DFT-r2SCAN gives Ti6In2H (space group P-3m1, #164) a volume of 16.1 Å³/atom.

r²SCAN+rVV10 gives Nb2OS5 (space group P-1, #2) a volume of 18.3 Å³/atom.

HSE06+D3 predicts that PdSiS3 (space group Pmma, #51) has a volume of 19.7 Å³/atom.

r²SCAN+rVV10 predicts that NaPbLaF6 (space group P3, #143) has a volume of 14.2 Å³/atom.

DFT-r2SCAN gives PbCdF4 (space group P4/mmm) a volume of 15.0 Å³/atom.

r²SCAN+rVV10 gives HgTi2Si2N5 (space group P3m1) a volume of 11.6 Å³/atom.

r²SCAN+rVV10 gives K3SbSe3S (space group R3c, #161) a volume of 30.7 Å³/atom.

DFT-r2SCAN predicts that Tl2Ti2O5 (space group C2/m) has a volume of 16.2 Å³/atom.

DFT-r2SCAN gives chalcopyrite CdSnAs2 a volume of 28.4 Å³/atom.

r²SCAN+rVV10 gives AcGaO (space group I4_1/amd, #141) a volume of 23.3 Å³/atom.

DFT (LDA) predicts that BaMgBi2 (space group I4/mmm) has a volume of 32.0 Å³/atom.

DFT-r2SCAN gives Sc2HfZrN4 (space group P4/mmm, #123) a volume of 11.6 Å³/atom.